First-principles data

compound; system; theory; remark; tensile (+) or compressive (−) surface stress along the cell's 5.25 Å axis [N/m]; surface stress perpendicular to the 5.25 Å cell edge (tensile positive) [N/m]; shear surface stress abs(f12) (axis 1 along the 5.25 Å lattice vector) [N/m]
unsupported 4-cation-layer (011) slab cleaved from ferroelectric o-Hf₀.₅Zr₀.₅O₂ (Pca21); polar axis c, Hf and Zr in alternate planes, with 3 H2O taken up on each face and 1 × (H⁺ taken off on the positive face and H⁺ added on the negative face) per 37 Å² cell; r²SCAN+rVV10; not checked against measurements; -0.35; 0.67; 0.10